| formula | space group | system | functional | remark | result |
|---|---|---|---|---|---|
| Ta2Mo | C2/m | (100) surface, 4.0 Å film | r2SCAN | - | average nearest-neighbor distance ⟨d_NN⟩ 2.527 Å; height difference between the highest and lowest nuclei in the film 2.463 Å; shortest interatomic distance 2.318 Å |
| Re1 Si1 Ta1 | No. 189 | (101̄0) surface, slab thickness = 17.8 Å | r²SCAN+SOC | - | work function φ 4.6 eV |
| Cl1 H2 I3 Y2 | No. 156 | neutral chlorine-on-iodine antisite (Cl(I)) (site 3 of 3), supercell size: 32 atoms | LDA | - | calculated width of the largest electronic gap close to E_F 2.912 eV; calculated ε(lowest unoccupied) − ε(highest occupied) 2.912 eV |
| CaLaGaSi | Amm2 | neutral Ca vacancy, 28-atom cell, from the pure elements | PBEsol | - | formation energy 2.7 eV |
| Ni4 Pd1 Pt3 | No. 99 | - | PET-OMat-S (machine-learned potential) | - | arithmetic mean of the Voigt and Reuss shear moduli 78.55 GPa; Hill Young's modulus E_H 209.0 GPa; elastic stiffness coefficient c11 328.1 GPa; elastic stiffness coefficient c12 138.3 GPa; elastic stiffness coefficient c13 171.3 GPa; elastic stiffness coefficient c33 239.6 GPa |
| 6H-ZnS | - | antimony replacing zinc (Sb(Zn)) (site 2 of 3), substitution level 1/18 | r²SCAN+rVV10 | - | cell spin magnetic moment 1 Bohr magnetons; max. atomic spin moment m_s 0.347 Bohr magnetons |
| Al2 Nb3 W3 | No. 155 | - | PET-OMAD-S (machine-learned potential) | - | formation energy -0.1 eV/atom |
| Hg7 Se2 Te5 | No. 8 | - | vdW-DF-cx | doubtful: it includes the strain energy of another functional's geometry | formation energy -0.1 eV/atom |